CsCdSb (space group P6̄m2), element: Cs by PBEsol, harmonic => PBEsol rms displacement of Cs along one axis at 298 K 0.168 angstrom